1. tetragonal Li1 Mg1 O4 V1(110) surface [I-4]: DFT-r2SCAN ionization potential 7.55 eV
2. V2TeO7 [P212121], (100) surface: DFT-r2SCAN ionization potential 8.12 eV
3. PbSn3O8 [P2/m], (201) surface: r2SCAN+rVV10 ionization potential 7.54 eV
4. monoclinic Cd1 O13 Sn5 Zr1(001) surface [C2/m]: DFT-r2SCAN ionization potential 7.27 eV
5. tetragonal Cd1 N6 Sn3 Zn2(110) surface [I-42d]: r2SCAN+rVV10 ionization potential 5.53 eV
6. orthorhombic O6 Te1 Y2(120) surface [P212121]: DFT-r2SCAN ionization potential 6.24 eV
7. triclinic copper metavanadate (CuV2O6) [P-1], (001) slab: r2SCAN+U ionization potential 8.38 eV
8. orthorhombic Al1 Bi1 O3(110) surface [Pmc21]: DFT-r2SCAN ionization potential 6.97 eV
9. La2O2(CO3) [C2/c], (31-2) surface: DFT-r2SCAN ionization potential 5.50 eV
10. rhombohedral Ge1 S4 Sb2(0001) surface [R-3m]: r2SCAN+rVV10 ionization potential 5.74 eV
11. Li4Mg2HfZr3N8 [R-3m], (0001) surface: DFT-r2SCAN ionization potential 2.34 eV
12. CuInHfS3 [Cmcm], (010) surface: r2SCAN+rVV10 ionization potential 4.88 eV
13. rhombohedral lithium chromate (Li2CrO4) [R-3], (21-31) slab, non-spin-polarized: DFT-r2SCAN ionization potential 7.12 eV
14. wurtzite zinc sulfide(10-10) surface: r2SCAN+rVV10 ionization potential 6.24 eV [experiment: ZnS (phase not stated): ionisation energy 7.5 eV (photothreshold)]
15. BiAlTeO6 [P312], (0001) surface: DFT-r2SCAN ionization potential 5.51 eV
16. orthorhombic Cs1 F2 Ga1 O1(010) surface [Pbcm]: DFT-r2SCAN ionization potential 6.27 eV
17. orthorhombic zinc thiogallate (ZnGa2S4) [Pnma], (001) slab: r2SCAN+rVV10 ionization potential 6.43 eV
18. Mo3Sb2O12 [Pbcn], (101) surface: DFT-r2SCAN ionization potential 6.82 eV
19. monoclinic Ag1 H2 O4 V1(001) surface [C2/c]: r2SCAN+rVV10 ionization potential 5.66 eV
20. trigonal Al2 O6 W1(0001) surface [P-31m]: DFT-r2SCAN ionization potential 9.24 eV
21. trigonal B1 Cl1 S1(0001) surface [P321]: r2SCAN+rVV10 ionization potential 6.05 eV
22. orthorhombic chromium molybdate(100) surface [Pbcn]: DFT-r2SCAN ionization potential 7.19 eV
23. Sr3Sc2N4 [Pnna], (001) surface: DFT-r2SCAN ionization potential 2.65 eV
24. CuReO4 [I41/a], (001) surface: r2SCAN+U+rVV10 ionization potential 6.57 eV